| compound | case | functional | remark | result |
|---|---|---|---|---|
| MoO2Cl2* dissociation to MoO2Cl* + Cl* over Si-precovered, Si-terminated Mo3Si(110) (8.9 adatoms/nm²) | surface cell area 1.35 nm² | rev-vdW-DF2 | this method missed its lab check on clean surfaces' barriers; an adsorbed state may be short-lived; no saddle, as the path falls straight to the products | activation energy along the proposed path, from the adsorbed reactant 0.14 eV |
| reaction ScCp2Cl* → ScCpCl* + (Cp)* on Al/Sc-terminated Al3Sc(111) precovered with 6.9 CH3 per nm² | surface cell area 2.03 nm² | RPBE//rev-vdW-DF2 | the barrier may be far too high, as the path may not begin at the reactant's lowest pose; DFT didn't follow the whole path; the reactant is unbound in this method, so this means little | activation energy from the adsorbed reactant 2.78 eV |
| wurtzite AlN co-doped with Ca (16.7% of cation sites) and Si (16.7% of cation sites) | (0001) film, εxx = εyy = +3%, single SQS cell (Al32Ca8Si8N48) | r2SCAN+rVV10 | - | average length of bonds to Si 1.788 angstrom |
| rutile TiO2 with 1 Nd_Ti and 1 H_i per 16-f.u. cell | lowest-energy configuration found, relaxed to zero stress, space group P1, ideal rutile axes with a ≤ b, single domain at 0 K and constant strain | PBEsol | the same calculation in r2SCAN+rVV10 missed its lab check; the rutile cell is partly reconstructed; the rutile cell can't hold a distortion that may lower it; the cell is polar, so this may be a frozen ferroelectric's response; undoped rutile TiO2 comes out much too soft | smallest principal component of the static permittivity tensor 109; intermediate principal component of the diagonalized static dielectric tensor 175; largest principal component of the total (electronic + ionic) static dielectric tensor 269 |